First-principles data

Formula, Symmetry, System, Functional, Remark, Result
dissociation of gaseous CHF2OCH3 into CHF2O and CH3, -, parent molecule: difluoromethyl methyl ether, r2SCAN-D4//ωB97X-D3(BJ), not checked against measurements, ΔE_diss(0 K) 3.54 eV
clean Si(100)-p(2×2) with buckled dimers, -, "surface Si atom (bonded to 3 Si, and to Cl of the adsorbate; 0.3 Å below the adsorbate-free surface's top heavy atom; one of 2 alike) beside intact adsorbed SOCl2, coverage 0.85 × 10¹⁴ cm⁻²", HSE06 ΔSCF on r2SCAN+rVV10 geometries, "its lab check passed, but had no case like this; at best metastable, as a reacted form is lower; a bond of the surface opens", binding energy E_b of the silicon 2p3/2 level with respect to the vacuum level of the surface without adsorbates (calibrated to one measured line) 105.23 eV; Si 2p3/2 binding energy shift relative to the substrate peak 0.93 eV
a-InGaZnO4 at a low density of 5.53 g/cm³, -, "O atom (bonded to 1 In, 1 Ga and 1 Zn; to 1 In, 1 Ga and 2 Zn without the defect; 2.73 Å from the defect) at an O vacancy (charge +2; the missing O was bonded to 2 In and 1 Ga; nearest metals In at 2.4 Å, In at 2.5 Å, Ga at 2.9 Å, Ga at 3.0 Å and Zn at 3.1 Å)", DFT-r2SCAN, such values missed their lab check; a learned potential made the glass, nuclear quadrupole coupling constant C_Q of ¹⁷O 4.78 MHz; EFG asymmetry parameter η 0.16
gas-phase reaction TeH(tBu) → TeH2 + Me2C=CH2, -, -, PBE0-D3(BJ), -, modulus of the imaginary harmonic frequency of the transition structure 194 cm-1; breaking C-H bond length in the transition state 1.147 Å; breaking Te-C bond length in the transition state 3.546 Å; internuclear distance of the partially formed Te-H bond in the activated complex 2.329 Å
"one Au atom on free-standing monolayer 1H-MoS2 with one S vacancy in the top face, under 4% biaxial tensile strain", -, -, RPBE on r2SCAN+rVV10 geometries, the same calculation in r2SCAN+rVV10 missed its lab check, "E_sheet + E_free atom − E_sheet+atom at the most stable site 2.43 eV; energy at the top of the pass-through barrier, relative to the atom far from the sheet 1.96 eV; energy relative to an adatom on the pristine sheet at its deepest site -2.05 eV; energy of the penetration transition state referenced to the adatom on the pristine sheet 2.34 eV"
aqueous-phase reaction of HF and CH3COOH with the silicon cluster model Si(SiH3)(OH)2-SiH3 that breaks the Si–Si bond, -, "associative reaction path, 1 M etchant as a preformed complex, 3 added explicit waters", ωB97M-V/SMD//B3LYP-D4, this method missed its lab check; the change with temperature is unreliable, activation free energy at 80 °C (largest rise from the reactants or any earlier minimum) 77.6 kJ/mol; log10(k_Eyring/s⁻¹) per bond at 80 °C with 1 mol/L pre-associated etchant 1.4
Mo(110)-(2×1) with 0.5 ML of O in threefold hollow sites, -, "surface Mo atom (bonded to O and 10 Mo, and to O of the adsorbate; 1.2 Å below the adsorbate-free surface's top heavy atom; one of 2 alike) beside reacted N2O (split into N2 (on Mo) and O (on Mo)), coverage 0.89 × 10¹⁴ cm⁻²", PBEsol ΔSCF on r2SCAN+rVV10 geometries, other products may be lower, Fermi-referenced Mo 3d5/2 XPS binding energy calibrated to a single measured peak 228.22 eV; Mo 3d5/2 binding energy shift relative to the substrate peak 0.32 eV
Sn at the coincidence interface of Mo(110) with TiN(001), -, "one solute atom per 0.84 nm², matched at 12:10 surface cells, rotated by 26.2°, TiN strained by -1.9% and -4.1%", DFT-r2SCAN, "this method missed its lab check; an idealized interface, with no sites tried inside the TiN; the fracture surfaces are metastable", "Rice-Wang change in work of separation per solute atom, solute on the Mo fracture surface (negative if embrittling) -2.19 eV; W_sep(segregated) − W_sep(clean), solute on the Mo free surface -0.42 J/m^2"
gas-phase reaction SiF(OH)3 → SiF(OH)2 + OH, -, -, a collision-limit estimate on PBE0-D3(BJ), not checked against measurements, upper bound on log10(k∞/s⁻¹) at 200 °C -42.2; upper bound on log10(k∞/s⁻¹) at 300 °C -31.6; upper bound on log10(k∞/s⁻¹) at 400 °C -24.2
vacancy of Mo in free-standing monolayer MoS2 (2H) under 2% biaxial compression, -, -, rev-vdW-DF2, such values missed their lab check, (-1/-2) double acceptor level above the valence band 2.10 eV; (-1/-2) double acceptor level below the conduction band -0.29 eV; (-1/-2) transition level referenced to vacuum -3.97 eV
dissociative electron attachment to gas-phase NCl2Br giving NCl2⁻ (a weakly bound complex of fragments) + Br, -, -, ωB97M-V//ωB97X-D3(BJ), not checked against measurements, thermodynamic threshold energy at 0 K -1.14 eV
reaction RuO(EtCp)* → Ru(EtCp)* + O* on Ru(10-11), -, -, rev-vdW-DF2, this method missed its lab check, activation energy from the adsorbed reactant 0.16 eV
bixbyite In2O3, "Ia-3, cubic", "iron incorporated on the indium sublattice, charge 0, spin 5/2, on the In site with 6 O at a mean 2.19 Å, about C2 symmetry, nucleus: In with 6 O at 2.13 to 2.24 Å, 3.83 Å from the atom with the most spin, mean of 2 alike", r2SCAN on HSE06 geometries, the isotropic part lacks core polarization, ¹¹⁵In isotropic hyperfine constant 5.95 MHz; b(¹¹⁵In) (A∥ = a + 2b) 0.73 MHz
FeSi-type CoSi, -, phosphorus incorporated on the cobalt sublattice, DFT-PBEsol, not checked against measurements, "ΔE_f at a hydrostatic volume change ΔV/V_0 = -1.5% 169 meV; ΔE_f at a hydrostatic volume change ΔV/V_0 = +1.5% -168 meV; strain-induced change in formation energy for the most favourable defect orientation, (001) biaxial strain of -2% 132 meV; strain-induced change in formation energy for the most favourable defect orientation, (001) biaxial strain of +2% -438 meV; ΔE_form (-1% strain, uniaxial stress ∥ [100], most stable orientation) -10 meV; ΔE_form (+1% strain, uniaxial stress ∥ [100], most stable orientation) -91 meV"
reaction of the F⁻ anion with TiF3–OTi(OH)3 (model compound for TiO2) that cleaves the Ti–O linkage in water, -, "3 additional explicit H₂O, etchant at 1 mol L⁻¹, path starting with binding of the new group at the metal center", PBE0-D3(BJ)/SMD//B3LYP-D4, "this method missed its lab check; includes the metal's uptake of water; the metal may hold too few waters; forms with a further bridge, which can be much lower, were left out", "free energy of the pre-reaction complex with respect to the isolated reactants at 25 °C -30.3 kJ/mol; relative Gibbs energy of TS1 (Ti-F bond forming and H transfer, 25 °C, separated reactants taken as zero) -0.5 kJ/mol; free energy of intermediate 1 (bond not yet cleaved, new ligand other than water bound to the metal) at 25 °C with respect to the separated reactants -55.4 kJ/mol; relative Gibbs energy of TS2 (3 H transfers, 25 °C, separated reactants = 0) -11.0 kJ/mol; G(INT2) − G(separated reactants) at 25 °C (bond intact, new non-aqua ligand on the metal) -33.3 kJ/mol; Gibbs energy ΔG of the Ti–O bond-breaking transition state TS3 at 25 °C referenced to infinitely separated reactants -12.2 kJ/mol"
"thermal ALD of RhSi on silicon-terminated RhSi(011) (MnP structure type, b < a < c) with [RhCl(CO)2]2 as the precursor followed by SiH2I2 as the co-reactant", -, "doses: 10 Pa for 2 s then 100 Pa for 10 s, with 5 s purges", a mean-field microkinetic model on optB88-vdW//rev-vdW-DF2 (worse than guessing on published processes), "this model missed its lab check; growth from the precursor alone may be false; the model has no sink for the precursor's carbon, so any that stays limits growth; saturation is unsure, as dense layers rebuild the surface; a dose's limit may be the assumed depth at some temperatures", "minimum temperature of the ALD window, scanned from 50 to 400 °C 300 °C"